{"compound": "monoclinic ZrO₂", "space_group": "P2₁/c", "system": "Cl–Al complex (Cl_O–Al_Zr), charge 0, on the O site with 3 Zr at 2.05 to 2.16 Å, atom: Zr with 6 O at 2.05 to 2.24 Å and 1 Cl at 2.50 Å, 2.5 Å from the defect", "method": "r2SCAN ΔSCF", "remark": "such values missed their lab check, which had only other elements", "core-level Zr 3d binding-energy shift (relative to the perfect crystal) [eV]": 0.05, "initial-state part of the Zr 3d shift (relative to the perfect crystal) [eV]": 0.10, "final-state (screening) part of the Zr 3d shift (relative to the perfect crystal) [eV]": -0.05}
{"compound": "amorphous SiO₂ with an amorphous Hf₀.₅Zr₀.₅O₂ overlayer", "system": "Zr atom (bonded to 6 O at 1.92 to 2.25 Å; 2.2 Å from the defect's centre; 4.7 Å into the amorphous Hf0.5Zr0.5O2 from the other interface) at an O vacancy (charge +2; 5.6 Å into the amorphous Hf0.5Zr0.5O2 from the interface) in a stack", "method": "PBEsol ΔSCF on HSE06 geometries", "remark": "atoms' shifts narrowly missed their lab check; one small model of the interface; includes a wider rearrangement of the stack", "core-level Zr 3d binding-energy shift (relative to the mean line inside the amorphous Hf0.5Zr0.5O2 without the defect) [eV]": 0.23, "initial-state part of the Zr 3d shift (relative to the mean line inside the amorphous Hf0.5Zr0.5O2 without the defect) [eV]": 0.24, "final-state (screening) part of the Zr 3d shift (relative to the mean line inside the amorphous Hf0.5Zr0.5O2 without the defect) [eV]": -0.01}